First-principles data

crystal & space group & case & theory & result & lab value \\
\hline
CdHg$_2$S$_2$Se & Cmc2$_1$, no. 36 & Cl-for-Se substitution, sublattice concentration 1/6 & r²SCAN & unit-cell edge length a 12.78 Å; unit cell dimension b 7.374 Å; lattice constant c 6.956 Å; average nearest-neighbor distance at the 4-coordinate dopant site 2.923 Å; volume change per atom 1.370 % & - \\
intermetallic RhPtCu$_2$ & P4/mmm, no. 123 & - & r²SCAN & unit-cell edge length a 3.846 Å; lattice constant c 3.550 Å & - \\
cadmium tin diphosphide chalcopyrite & - & Ag-for-Cd substitution, sublattice concentration 1/8 & r²SCAN & unit-cell edge length a 5.896 Å; lattice constant c 11.65 Å; average nearest-neighbor distance at the 4-coordinate dopant site 2.494 Å; volume change per atom -0.791 % & - \\
TiWRu$_3$CoNi$_2$ & P-4m2, no. 115 & - & r²SCAN & unit-cell edge length a 3.703 Å; lattice constant c 7.471 Å; D$_{calc}$ 11.53 g cm⁻³; average distance from each atom to its closest neighbor 2.587 Å; Co–neighbour distance averaged over the 12 closest atoms 2.592 Å; Ni–neighbour distance averaged over the 12 closest atoms 2.626 Å & - \\
NbW3Se5Te3 & P1 & - & r²SCAN+rVV10 & unit-cell edge length a 3.430 Å; unit cell dimension b 5.942 Å; lattice constant c 13.87 Å & - \\
Si$_5$C$_7$ & Pm, no. 6 & Sn-for-Si substitution (site 5 of 5), sublattice concentration 1/20 & r²SCAN & unit-cell edge length a 5.338 Å; unit cell dimension b 3.033 Å; lattice constant c 7.539 Å; average nearest-neighbor distance at the 3-coordinate dopant site 2.083 Å; volume change per atom 1.982 % & - \\
intermetallic Ba$_2$Ga$_7$Sn & C222, no. 21 & - & r²SCAN & unit-cell edge length a 6.606 Å; unit cell dimension b 6.628 Å; lattice constant c 10.75 Å & - \\
Hf$_3$GeCN & P-3m1, no. 164 & Si-for-Ge substitution, sublattice concentration 1/6 & r²SCAN & unit-cell edge length a 3.250 Å; lattice constant c 18.73 Å; average nearest-neighbor distance at the 6-coordinate dopant site 2.802 Å; volume change per atom -0.263 % & - \\
FeW3 & Fm-3m & Ni substituting for W (next to 8 W), 1 in 24 & r²SCAN & unit-cell edge length a 6.189 Å; average nearest-neighbor distance at the 8-coordinate dopant site 2.634 Å; volume change per atom -1.335 % & - \\
B3Si & Imma & Pd substituting for B (site 2 of 4), 1 in 24 & r²SCAN & unit-cell edge length a 8.407 Å; unit cell dimension b 12.87 Å; lattice constant c 6.218 Å; average nearest-neighbor distance at the 6-coordinate dopant site 2.159 Å; volume change per atom 3.254 % & - \\
MoSi$_3$C$_4$ & Pmm2, no. 25 & Ga-for-Si substitution (site 2 of 2), with 8.33% gallium & r²SCAN & unit-cell edge length a 3.080 Å; unit cell dimension b 6.336 Å; lattice constant c 4.565 Å; average nearest-neighbor distance at the 4-coordinate dopant site 2.006 Å; volume change per atom 1.220 % & - \\
Cu2ZnSnS4 & I-4 & Na substituting for Cu (site 2 of 2), 1 in 8 & r²SCAN & unit-cell edge length a 5.481 Å; lattice constant c 10.84 Å; average nearest-neighbor distance at the 4-coordinate dopant site 2.572 Å; volume change per atom 2.685 % & - \\
In2AlAs3 & P63mc & - & HSE06 & unit-cell edge length a 4.207 Å; lattice constant c 20.78 Å; D$_{calc}$ 5.019 g cm⁻³; average distance from each atom to its closest neighbor 2.549 Å; shortest interatomic distance d$_{min}$ 2.465 Å & - \\
elpasolite dicesium sodium yttrium hexachloride & - & S-for-Cl substitution, sublattice concentration 1/24 & r²SCAN & unit-cell edge length a 10.76 Å; average nearest-neighbor distance at the 2-coordinate dopant site 2.724 Å; volume change per atom 0.402 % & - \\
Ni9Ge2As & P4/mmm & Bi substituting for Ge, 1 in 8 & r²SCAN & unit-cell edge length a 3.560 Å; lattice constant c 10.68 Å; average nearest-neighbor distance at the 12-coordinate dopant site 2.615 Å; volume change per atom 1.958 % & - \\
VCr3 & P4/mmm & - & r²SCAN & unit-cell edge length a 4.046 Å; lattice constant c 2.862 Å & - \\
1T-stannic selenide & P-3m1, no. 164 & Si-for-Sn substitution, sublattice concentration 1/9 & r²SCAN+rVV10 & unit-cell edge length a 3.794 Å; lattice constant c 6.240 Å; average nearest-neighbor distance at the 6-coordinate dopant site 2.519 Å; volume change per atom -1.769 % & - \\
Sc2AgZn & P4/mmm & - & r²SCAN & unit-cell edge length a 3.380 Å; lattice constant c 6.709 Å & - \\
BaNiO2 & Cmcm & Rh substituting for Ni, 1 in 8 & HSE06 & unit-cell edge length a 5.762 Å; unit cell dimension b 9.156 Å; lattice constant c 4.823 Å; average nearest-neighbor distance at the 4-coordinate dopant site 2.027 Å; volume change per atom 1.001 % & - \\
SnGe$_3$Si$_{10}$ & Cm, no. 8 & - & PBEsol & unit-cell edge length a 28.05 Å; unit cell dimension b 3.930 Å; lattice constant c 5.554 Å & - \\
intermetallic VIr$_8$Ni$_2$ & C2/m, no. 12 & - & r²SCAN & unit-cell edge length a 13.58 Å; unit cell dimension b 3.783 Å; lattice constant c 6.000 Å; D$_{calc}$ 19.10 g cm⁻³; average distance from each atom to its closest neighbor 2.635 Å; β angle of the conventional unit cell 105.8 ° & - \\
chalcopyrite cadmium silicon diarsenide & I-42d, no. 122 & Ge-for-As substitution, sublattice concentration 1/16 & r²SCAN & unit-cell edge length a 5.925 Å; lattice constant c 10.95 Å; average nearest-neighbor distance at the 4-coordinate dopant site 2.517 Å; volume change per atom 0.290 % & - \\
intermetallic Sr$_2$MgAu$_3$Al$_4$ & C222, no. 21 & Pb-for-Al substitution (site 1 of 3), sublattice concentration 1/12 & r²SCAN & unit-cell edge length a 6.343 Å; unit cell dimension b 6.355 Å; lattice constant c 11.05 Å; average nearest-neighbor distance at the 4-coordinate dopant site 2.827 Å; volume change per atom 2.167 % & - \\
MnGaGe & P4/nmm & Hf substituting for Mn, 1 in 8 & r²SCAN & unit-cell edge length a 4.021 Å; lattice constant c 6.014 Å; average nearest-neighbor distance at the 12-coordinate dopant site 2.800 Å; volume change per atom 1.658 % & - \\
matlockite-type BaFI & - & - & PBEsol & unit-cell edge length a 4.615 Å; lattice constant c 7.903 Å; D$_{calc}$ 5.587 g cm⁻³; average distance from each atom to its closest neighbor 2.970 Å; shortest interatomic distance d$_{min}$ 2.676 Å & a = 4.654, c = 7.962 Å (PbFCl type, single crystal, X-ray diffraction); BaFI (P4/nmm): density = 5.45 g/cm³ (Eu-doped) \\
ordered Si$_{0.5}$Sn$_{0.5}$ & I-4m2, no. 119 & Mg-for-Sn substitution (next to 4 Sn), sublattice concentration 1/25 & r²SCAN & unit-cell edge length a 4.186 Å; lattice constant c 30.79 Å; average nearest-neighbor distance at the 4-coordinate dopant site 2.728 Å; volume change per atom -0.383 % & - \\
intermetallic Ni$_3$Fe & P4/nmm, no. 129 & - & r²SCAN & unit-cell edge length a 2.464 Å; lattice constant c 14.28 Å & - \\
WO3 & P-421m & Bi substituting for W, 12.5% Bi & PBEsol & unit-cell edge length a 7.669 Å; lattice constant c 3.900 Å; average nearest-neighbor distance at the 6-coordinate dopant site 2.041 Å; volume change per atom 2.710 % & - \\
Sr$_2$SnO$_4$ (distrontium stannate) & P4$_2$/ncm, no. 138 & - & r²SCAN & unit-cell edge length a 5.773 Å; lattice constant c 12.50 Å & - \\
orthorhombic caesium permanganate & Pnma, no. 62 & Fe-for-Mn substitution, sublattice concentration 1/4 & HSE06 & unit-cell edge length a 10.11 Å; unit cell dimension b 5.966 Å; lattice constant c 8.114 Å; average nearest-neighbor distance at the 4-coordinate dopant site 1.594 Å; volume change per atom 0.006 % & - \\
inverse trirutile WV$_2$O$_6$ & - & Ga-for-vanadium substitution, sublattice concentration 1/8 & r²SCAN & unit-cell edge length a 4.621 Å; lattice constant c 8.848 Å; average nearest-neighbor distance at the 6-coordinate dopant site 1.983 Å; volume change per atom -0.223 % & - \\
scheelite-type strontium molybdate(VI) & - & Rh-for-Mo substitution, with 12.5% rhodium & HSE06 & unit-cell edge length a 5.415 Å; lattice constant c 12.09 Å; average nearest-neighbor distance at the 4-coordinate dopant site 1.769 Å; volume change per atom 0.052 % & - \\